Simulation summary

Crystal	Symmetry	Theory	Result
NiIrSbO6	P42nm	r²SCAN+U shifted to the HSE06 gap	static refractive index n(0) 2.66; high-frequency relative permittivity 7.07; refractive index at 589 nm 2.94; double refraction at long wavelengths 0.107; double refraction for 589 nm light 0.650; energy at which direct absorption first reaches 1 per micrometre 1.79 eV
tetragonal Ca5AuZn4	P4/mmm, #123	r2SCAN meta-GGA	real permittivity ε′ at 633 nm -4.1; Im(ε) at 633 nm 4.6
CaAgSn	P-6m2	r2SCAN meta-GGA	luminous transmittance T_lum for a 10 nm thin film 18 %; hyperbolic window width 0.93 eV; ⟨ε_2^inter⟩ (800–2500 nm) 4.8
KAuPuSe3	Cmcm	r²SCAN+rVV10	c-axis hole effective mass 0.78 m_0; m*_h,a 3.5 m_0
cubic Cs3SbSe3	P2_13, #198	r²SCAN+rVV10	bandgap pressure coefficient α_P 4.8 meV/GPa; computed V(dE_g/dV) -0.06 eV; computed volume deformation potential of the minimum direct band gap -0.07 eV; bulk modulus (K) 12.7 GPa
C13H10N2O3	P-1	r²SCAN+rVV10	N 2p electron count per atom (filled states) 3.6; VBM-referenced center of mass of the occupied N 2p partial DOS -4.50 eV
Ag2CoF6	P21/c	r²SCAN+U	Co–F nearest-neighbor distance 1.83 Å; Ag–F nearest-neighbor distance 2.22 Å
tetragonal Ta2Se	P4/nmm, #129	r²SCAN+rVV10	average QTAIM atomic volume of Ta 16.4 Å³; average QTAIM atomic volume of Se 23.7 Å³